formula	symmetry	case	method	remark	result
α-quartz SiO2	P3221, no. 154	Zr-Zr pair (Zr_Si–Zr_Si), spin-polarized, total moment 0 μB at charge state 0 and 1 μB at charge state -1, not the lowest-energy structure but a metastable one at charge state -1	HISS	the same atoms are lower as another defect; the pair isn't bound at some charges; this method missed its lab check	(0/−1) level relative to the valence band maximum 8.16 eV; (0/−1) level's depth below the conduction band minimum 0.81 eV
restructured variant of non-crystalline Si3N4 carrying both NH and F	-	one impact of a neutral 50 eV Ar atom, θ = 30°, impact parameters 1.59 Å to H at 1.0 Å below the top and 1.66 Å to N at 1.8 Å below the top, T = 0 K, depth z positive into the slab from the highest host atom, z < 0 above it	r2SCAN molecular dynamics	one trajectory, not a mean; a learned potential made the glass	E_kin,slab(t = 27.5 fs) 6.62 eV; E_kin,slab(t = 28.8 fs) 8.50 eV; E_kin,slab(t = 101.9 fs) 10.14 eV; E_kin,slab(t = 247.8 fs) 7.50 eV; E_kin,slab(t = 369.3 fs) 4.47 eV; E_kin,slab(t = 531.3 fs) 2.74 eV